Simulation summary

DFT-r2SCAN gives the zinc technetium oxide ZnTcO3 in R3c, No. 161 (temperature: 300) (remark: without scattering by spins) a largest principal value of the r2SCAN BTE lattice thermal conductivity tensor at 300 K of 5.00 W m⁻¹ K⁻¹, a κL (avg., isotopically pure, 300 K, r2SCAN-BTE) of 4.51 W m⁻¹ K⁻¹, a BTE-calculated LTC along the a axis at 300 K using r2SCAN of 4.22 W m⁻¹ K⁻¹, a BTE-calculated b-direction phonon thermal conductivity κph at 300 K in r2SCAN of 4.22 W m⁻¹ K⁻¹ and a lattice thermal conductivity κL in the c direction at 300 K from the phonon BTE with the r2SCAN functional of 5.00 W m⁻¹ K⁻¹.
r2SCAN+rVV10 gives intermetallic Zr2Ni2InBi in I-42d, No. 122 (temperature: 300) a largest principal value of the r2SCAN BTE lattice thermal conductivity tensor at 300 K of 11.20 W m⁻¹ K⁻¹, a κL (avg., isotopically pure, 300 K, r2SCAN-BTE) of 10.72 W m⁻¹ K⁻¹, a four-phonon contribution to the total scattering rate of heat-carrying phonons at 300 K (BTE, r2SCAN) of 3.0 %, a thermal-conductivity-weighted median phonon mean free path at 300 K from r2SCAN BTE calculations of 71.4 nm, a BTE-calculated LTC along the a axis at 300 K using r2SCAN of 11.20 W m⁻¹ K⁻¹ and a BTE-calculated b-direction phonon thermal conductivity κph at 300 K in r2SCAN of 11.20 W m⁻¹ K⁻¹.
DFT-r2SCAN predicts that ordered Mg0.5Zn0.5Br2 in I41cd, No. 110 (temperature: 300) has a largest principal value of the r2SCAN BTE lattice thermal conductivity tensor at 300 K of 0.32 W m⁻¹ K⁻¹, a κL (avg., isotopically pure, 300 K, r2SCAN-BTE) of 0.25 W m⁻¹ K⁻¹, a four-phonon contribution to the total scattering rate of heat-carrying phonons at 300 K (BTE, r2SCAN) of 20.9 %, a thermal-conductivity-weighted median phonon mean free path at 300 K from r2SCAN BTE calculations of 9.5 nm, a BTE-calculated LTC along the a axis at 300 K using r2SCAN of 0.22 W m⁻¹ K⁻¹ and a BTE-calculated b-direction phonon thermal conductivity κph at 300 K in r2SCAN of 0.22 W m⁻¹ K⁻¹.
r2SCAN+rVV10 predicts that ordered In0.25Ga0.75S in P3m1, No. 156 has a largest principal value of the r2SCAN BTE lattice thermal conductivity tensor at 300 K of 26.19 W m⁻¹ K⁻¹.